Calculated properties

## diffusion of the interstitial O in bulk Pnma NiSi
r2SCAN+rVV10 results
remark: the same calculation in r2SCAN missed its lab check; some host atoms leave their sites in the lowest form
migration energy: 0.55 eV